r²SCAN predicts that Heusler DyAg2In has a states at the Fermi level per eV per atom of its element (Dy 5d) of 0.72, a states at the Fermi level per eV per atom of its element (Ag 4d) of 0.045, a states at the Fermi level per eV per atom of its element (In 5s) of 0.019 and a states at the Fermi level per eV per atom of its element (In 5p) of 0.33.

r²SCAN gives rhombohedral Hf2CTe (R3m) a states at the Fermi level per eV per atom of its element (Hf 5d) of 0.27, a states at the Fermi level per eV per atom of its element (C 2p) of 0.048, a states at the Fermi level per eV per atom of its element (Te 5s) of 0.008 and a states at the Fermi level per eV per atom of its element (Te 5p) of 0.027.

r²SCAN predicts that monoclinic Y2Co2Cu (C2/c) has a states at the Fermi level per eV per atom of its element (Y 4d) of 0.53, a states at the Fermi level per eV per atom of its element (Co 3d) of 0.42 and a states at the Fermi level per eV per atom of its element (Cu 3d) of 0.084.

r2SCAN+rVV10 predicts that La6AsP2Te3 (C2/m) has a states at the Fermi level per eV per atom of its element (Te 5p) of 0.072.

r²SCAN predicts that orthorhombic Sc5MnRh6 (Immm) has a states at the Fermi level per eV per atom of its element (Sc 3d) of 0.19, a states at the Fermi level per eV per atom of its element (Mn 3d) of 0.098 and a states at the Fermi level per eV per atom of its element (Rh 4d) of 0.13.

r²SCAN gives rhombohedral Mg4PdAu3 (R-3m) a states at the Fermi level per eV per atom of its element (Pd 4d) of 0.12 and a states at the Fermi level per eV per atom of its element (Au 5d) of 0.040.

r²SCAN gives orthorhombic Hf6Rh5Ir (Immm) a states at the Fermi level per eV per atom of its element (Hf 5d) of 0.66, a states at the Fermi level per eV per atom of its element (Rh 4d) of 0.57 and a states at the Fermi level per eV per atom of its element (Ir 5d) of 0.57.

r²SCAN gives orthorhombic TiV6Ga (Amm2) a states at the Fermi level per eV per atom of its element (Ti 3d) of 0.77, a states at the Fermi level per eV per atom of its element (V 3d) of 0.84, a states at the Fermi level per eV per atom of its element (Ga 4s) of 0.018 and a states at the Fermi level per eV per atom of its element (Ga 4p) of 0.21.

r2SCAN+rVV10 predicts that La5GeBi4 (I4/m) has a states at the Fermi level per eV per atom of its element (La 5d) of 0.30, a states at the Fermi level per eV per atom of its element (La 4f) of 0.10, a states at the Fermi level per eV per atom of its element (Ge 4s) of 0.003, a states at the Fermi level per eV per atom of its element (Ge 4p) of 1.61, a states at the Fermi level per eV per atom of its element (Bi 6s) of 0.003 and a states at the Fermi level per eV per atom of its element (Bi 6p) of 0.44.

r²SCAN predicts that monoclinic CaCrOTe2 (C2/m) has a states at the Fermi level per eV per atom of its element (Ca 3d) of 0.039, a states at the Fermi level per eV per atom of its element (Cr 3d) of 0.46, a states at the Fermi level per eV per atom of its element (O 2p) of 0.16, a states at the Fermi level per eV per atom of its element (Te 5s) of 0.008 and a states at the Fermi level per eV per atom of its element (Te 5p) of 0.48.

r²SCAN predicts that monoclinic Ti4MoBi (C2/m) has a states at the Fermi level per eV per atom of its element (Ti 3d) of 0.55, a states at the Fermi level per eV per atom of its element (Mo 4d) of 0.50, a states at the Fermi level per eV per atom of its element (Bi 6s) of 0.019 and a states at the Fermi level per eV per atom of its element (Bi 6p) of 0.12.

r²SCAN predicts that tetragonal La5Mg4Zn4 (I4/m) has a states at the Fermi level per eV per atom of its element (La 5d) of 1.31, a states at the Fermi level per eV per atom of its element (La 4f) of 0.12 and a states at the Fermi level per eV per atom of its element (Zn 3d) of 0.010.

r²SCAN predicts that monoclinic Sr2Pd6GeBi (C2/m) has a states at the Fermi level per eV per atom of its element (Sr 4d) of 0.19, a states at the Fermi level per eV per atom of its element (Pd 4d) of 0.28, a states at the Fermi level per eV per atom of its element (Ge 4s) of 0.020, a states at the Fermi level per eV per atom of its element (Ge 4p) of 0.55, a states at the Fermi level per eV per atom of its element (Bi 6s) of 0.029 and a states at the Fermi level per eV per atom of its element (Bi 6p) of 0.78.

r²SCAN predicts that Ti3TaW (C2/m) has a states at the Fermi level per eV per atom of its element (Ti 3d) of 1.27, a states at the Fermi level per eV per atom of its element (Ta 5d) of 0.80 and a states at the Fermi level per eV per atom of its element (W 5d) of 0.53.

r²SCAN gives hexagonal La3RhPt2In3 (P-62m) a states at the Fermi level per eV per atom of its element (La 5d) of 0.84, a states at the Fermi level per eV per atom of its element (La 4f) of 0.12, a states at the Fermi level per eV per atom of its element (Rh 4d) of 0.51, a states at the Fermi level per eV per atom of its element (Pt 5d) of 0.16, a states at the Fermi level per eV per atom of its element (In 5s) of 0.039 and a states at the Fermi level per eV per atom of its element (In 5p) of 0.68.

r²SCAN predicts that hexagonal YCuGa (P6_3/mmc) has a states at the Fermi level per eV per atom of its element (Y 4d) of 0.70, a states at the Fermi level per eV per atom of its element (Cu 3d) of 0.15, a states at the Fermi level per eV per atom of its element (Ga 4s) of 0.009 and a states at the Fermi level per eV per atom of its element (Ga 4p) of 0.60.

r²SCAN predicts that tetragonal Pt12AlSn3 (P4/mmm) has a states at the Fermi level per eV per atom of its element (Pt 5d) of 0.44, a states at the Fermi level per eV per atom of its element (Al 3p) of 0.021, a states at the Fermi level per eV per atom of its element (Sn 5s) of 0.00 and a states at the Fermi level per eV per atom of its element (Sn 5p) of 0.037.

r²SCAN predicts that hexagonal La2Pd3Al (P6_3/mmc) has a states at the Fermi level per eV per atom of its element (La 5d) of 0.94, a states at the Fermi level per eV per atom of its element (La 4f) of 0.18, a states at the Fermi level per eV per atom of its element (Pd 4d) of 0.37 and a states at the Fermi level per eV per atom of its element (Al 3p) of 1.27.

r²SCAN gives Sc3ZrAl8 (R3m) a states at the Fermi level per eV per atom of its element (Sc 3d) of 0.72, a states at the Fermi level per eV per atom of its element (Zr 4d) of 0.87 and a states at the Fermi level per eV per atom of its element (Al 3p) of 0.13.

r²SCAN gives orthorhombic Pd3Ag4Au (Immm) a states at the Fermi level per eV per atom of its element (Pd 4d) of 0.39, a states at the Fermi level per eV per atom of its element (Ag 4d) of 0.032 and a states at the Fermi level per eV per atom of its element (Au 5d) of 0.086.

r²SCAN gives cubic Sc6Ni7Zn16 (Fm-3m) a states at the Fermi level per eV per atom of its element (Sc 3d) of 1.08, a states at the Fermi level per eV per atom of its element (Ni 3d) of 0.57 and a states at the Fermi level per eV per atom of its element (Zn 3d) of 0.012.

r²SCAN predicts that monoclinic Sc3Ta2NbC6 (C2/m) has a states at the Fermi level per eV per atom of its element (Sc 3d) of 0.083, a states at the Fermi level per eV per atom of its element (Ta 5d) of 0.10, a states at the Fermi level per eV per atom of its element (Nb 4d) of 0.13 and a states at the Fermi level per eV per atom of its element (C 2p) of 0.15.

r²SCAN gives monoclinic Mg8RhZn2 (C2/m) a states at the Fermi level per eV per atom of its element (Rh 4d) of 0.39 and a states at the Fermi level per eV per atom of its element (Zn 3d) of 0.004.

r²SCAN gives PdVS2 (R-3m) a states at the Fermi level per eV per atom of its element (Pd 4d) of 0.38, a states at the Fermi level per eV per atom of its element (V 3d) of 0.73 and a states at the Fermi level per eV per atom of its element (S 3p) of 0.13.